DFT results

According to HSE06, the F_As defect in aluminium arsenide (atoms exchanged with reservoirs of the pure elements) (remark: not checked against measurements) has a ΔH_f (E_F = E_VBM + E_g/2) of -0.93 eV, a most stable charge state with the Fermi level at midgap of 0.00 e, a charge-state +2 formation energy (E_F at the VB maximum) of -2.66 eV and a charge-state 0 formation energy (E_F at the VB maximum) of -0.93 eV.
According to r2SCAN + a Boltzmann-Landauer line model, a polycrystalline CsCl-type IrAl interconnect line with a 1 nm nonconducting liner (trench twice as deep as wide, 295 K, diffuse walls, grain length a third of the conductor's width) (remark: not checked against measurements; some of the line model's inputs missed their lab checks; the functionals differ widely on the bulk resistivity; the grain boundaries' resistance may not be converged) has a R/L (w_trench = 12 nm) of 11900 Ω/μm.
At the PBEsol level, Ca/Ta co-substituted ZrO2 (monoclinic, P21/c) with cation fractions of 3.12% and 6.25%, respectively (0 GPa, Zr29Ta2CaO64 quasirandom supercell, single configuration) (remark: not checked against measurements) shows an energy referenced to the polar Pca21 structure of -50.1 meV per formula unit.
At the r2SCAN level, the 13 non-hydroxyl O atoms (those within 4 Å of the defect) at interstitial H (charge -1; as a hydroxyl; nearest metals Ga at 2.4 Å, Ga at 2.5 Å, Ga at 2.5 Å, Ga at 2.6 Å and Ga at 2.7 Å) in amorphous Ga2O3 (remark: not checked against measurements; a learned potential made the glass; metals trap two of the electrons, and in HSE06 such forms are almost never as stable as charge +1; includes a lasting rearrangement of the glass; without the cell's charged background, about 0.2 eV higher per unit of positive charge) shows an average initial-state O 1s core-level binding energy shift relative to the same atoms in the defect-free structure of -0.22 eV.
At the PBE0-D3(BJ)//ωB97X-D3(BJ) level, the reaction H2S(g) → SH(g) + H(g) (remark: not checked against measurements) shows a ΔE_diss(0 K) of 3.75 eV.
According to rev-vdW-DF2, Ta((CH3)3CNH)(NH3)* dissociation to Ta(NH3)* + (CH3)3CNH* on ε-TaN(10-11) (N-terminated) (remark: this method missed its lab check) has an activation barrier relative to the adsorbed reactant of 0.93 eV.
According to r2SCAN, an O atom (bonded to 1 In and 3 Ga at 1.84 to 2.25 Å) in amorphous In-Ga-Zn oxide (In:Ga:Zn = 2:3:1) (defect-free, quenched sample 1) (remark: such values missed their lab check; a learned potential made the glass) has a ¹⁷O quadrupole coupling constant (C_Q) of 3.34 MHz and a quadrupole asymmetry parameter η of 0.68.
According to PBEsol on HSE06 geometries, the model's 11 In atoms bonded to two O and two P in the InP in a stack of In-terminated InP(001) capped with Al2O3 (remark: atoms' shifts narrowly missed their lab check; one small model of the interface) has a mean initial-state In 3d BE shift vs. the mean line inside the InP of -0.28 eV, a minimum initial-state ΔBE(In 3d) vs. mean line in the InP interior of -0.96 eV and a maximum In 3d BE shift in the initial-state approximation, referenced to the mean BE inside the InP of -0.01 eV.